formula	space group	case	method	calculated band gap [eV]	observed
BaRhIrSn2	P4/nmm	-	PBEsol+DMFT	0.00	-
AlTe<sub>6</sub>Y<sub>3</sub>	R-3, No. 148	-	HSEsol	0.99	-
Au<sub>2</sub>Na<sub>2</sub>PRb<sub>2</sub>Sb	Pm, No. 6	-	PBEsol	0.43	-
Al<sub>3</sub>Zr<sub>2</sub>	Fdd2, No. 43	-	rVV10	0.00	-
Ge<sub>2</sub>Ni<sub>4</sub>Si<sub>2</sub>Zr<sub>3</sub>	Immm, No. 71	-	HSE06	0.00	-
CrIrTiZn	F-43m, No. 216	-2% uniaxial strain along [001]	optB88-vdW	0.00	-
FeGa<sub>5</sub>Y<sub>3</sub>	P-62m, No. 189	-	PBEsol	0.00	-
AsGaIn<sub>4</sub>Sb<sub>4</sub>	Cm, No. 8	-	HSE06	0.26	-
MgS<sub>4</sub>Se<sub>2</sub>Zn<sub>5</sub>	P3m1, No. 156	at 2 GPa	HSE06	2.82	-
montroydite (mercury monoxide)	-	-	HSE06+D3(BJ)	2.15	band gap = 2.2 eV
Fe6Mn3PdNi2	P4/mmm	on the lattice of Fe6Pt3PdNi2	PBEsol	0.00	-
CHfRu<sub>3</sub>	Pm-3m, No. 221	+1.6% biaxial strain in the (110) plane	BLYP	0.00	-
C<sub>20</sub>H<sub>20</sub>S<sub>2</sub>	P-1, No. 2	-	LDA	2.61	-
Ir<sub>4</sub>Ru<sub>3</sub>	I4/mmm, No. 139	on the lattice of Ni3Ir4	LDA	0.00	-
N<sub>2</sub>SrZr	I-42d, No. 122	-	HSE06	3.24	-
CoIrNbRu	F-43m, No. 216	-	LAK	0.00	-
CuN<sub>2</sub>Zr	P3m1, No. 156	-	HSE06	0.00	-
spinel ZnGa2O4	Fd-3m	+1.6% uniaxial strain along [001]	GLLB-SC	4.64	-
C<sub>6</sub>H<sub>18</sub>Si<sub>2</sub>Po	C2/c, No. 15	-	HSE06+D3	4.28	-
BLiSe<sub>2</sub>	I-42d, No. 122	-1.5% uniaxial strain along [001]	PBEsol	1.77	-
Ag<sub>2</sub>O<sub>6</sub>WZr	R3, No. 146	-	M06-HF	10.70	-
C8H18N2O4	C2/m	-	ωB97X	12.00	-
Ga<sub>2</sub>Se<sub>4</sub>Te	I4/m, No. 87	+2% uniaxial strain along [001], other dimensions held	SCAN+rVV10	1.64	-
GeRu<sub>2</sub>SiTa<sub>2</sub>	Pm, No. 6	-	HISS	0.00	-